{"compound": "Hf3ZrCN2", "space_group": "R3m", "system": "(11-20) surface, 6.4 Å film", "method": "HSE06", "mean density of states in a window of roughly ±0.2 eV centred on EF [states/eV per atom]": 0.393}
{"compound": "Ti5GeSi2", "space_group": "Ama2", "system": "Hf dopant on a Ti site (site 4 of 5), 1 in every 20 substituted", "method": "EV93", "mean density of states in a window of roughly ±0.4 eV centred on EF [states/eV per atom]": 0.678}